low quartz SiO2(0001) with 9.7 F per square nanometre plus 1.4 adsorbed HF per square nanometre, 1.44 nm² supercell
functional: r2SCAN+rVV10
remark: a rebuilt layer, which a real surface needn't reach; from a provisional projection
mean ICOHP of the intact back bonds to O before the modification (surface Si bonded to 1 F of the added atoms): -9.15 eV
mean ICOHP of the intact back bonds to O after the modification (surface Si bonded to 1 F of the added atoms): -9.26 eV

initially bare a-InGaZnO4 with 7.7 HBr adsorbed per nm², 1.16 nm² supercell
functional: r2SCAN+rVV10
remark: a rebuilt layer, which a real surface needn't reach; from a provisional projection; one patch of a glass that a learned potential made
mean ICOHP of the intact back bonds to O before the modification (surface Zn bonded to 1 Br of the added atoms): -1.88 eV
mean ICOHP of the intact back bonds to O after the modification (surface Zn bonded to 1 Br of the added atoms): -1.64 eV

surface formed by adsorbing HCl on bare rutile GeO2(110) at an areal density of 2.8 nm⁻², 1.07 nm² supercell
functional: r2SCAN+rVV10
remark: from a provisional projection; sensitive to the slab's thickness
mean ICOHP of the intact back bonds to O before the modification (surface Ge bonded to 1 Cl of the added atoms): -6.25 eV
mean ICOHP of the intact back bonds to O after the modification (surface Ge bonded to 1 Cl of the added atoms): -5.27 eV

SrO-terminated tetragonal SrTiO3(001), hydroxylated and reconstructed, with bridging OH (two Sr each) and lattice OH, plus 3.3 adsorbed HF per nm², 1.21 nm² supercell
functional: r2SCAN+rVV10
remark: from a provisional projection
mean ICOHP of the intact back bonds to O before the modification (surface Sr bonded to 2 F of the added atoms): -0.78 eV
mean ICOHP of the intact back bonds to O after the modification (surface Sr bonded to 2 F of the added atoms): -0.64 eV

hydroxylated α-Al2O3(1-102), with 4.1 terminal OH and 4.1 bridging OH per nm², after adsorbing 4.9 HCl per nm², 1.22 nm² supercell
functional: r2SCAN+rVV10
remark: from a provisional projection; the starting surface has a lower form
mean ICOHP of the intact back bonds to O before the modification (surface Al bonded to 1 Cl of the added atoms): -4.88 eV
mean ICOHP of the intact back bonds to O after the modification (surface Al bonded to 1 Cl of the added atoms): -4.46 eV

initially clean α-MoO3(010) after 1:2 replacement of oxygen by chlorine (3.1 O nm⁻² replaced), 1.29 nm² supercell
functional: r2SCAN+rVV10
remark: a rebuilt layer, which a real surface needn't reach; from a provisional projection; the slab may be too thin
mean ICOHP of the intact back bonds to O before the modification (lifted surface Mo bonded to 3 Cl of the added atoms): -2.73 eV
mean ICOHP of the intact back bonds to O after the modification (lifted surface Mo bonded to 3 Cl of the added atoms): -5.76 eV

initially bare hexagonal La2O3(0001), after adsorbing 5.8 HCl per nm², 1.20 nm² cell
functional: r2SCAN+rVV10
remark: a rebuilt layer, which a real surface needn't reach; from a provisional projection
mean ICOHP of the intact back bonds to O before the modification (surface La bonded to 2 Cl of the added atoms): -3.33 eV
mean ICOHP of the intact back bonds to O after the modification (surface La bonded to 2 Cl of the added atoms): -2.92 eV